Simulation summary

Formula & Space group & Functional & Calculated band gap [eV] \\
\hline
tetragonal BaNbAuAs2 & I-4m2 & DFT (PBEsol) & 0.00 \\
TiMo3B4 & Pmm2 & HSEsol+SOC & 0.00 \\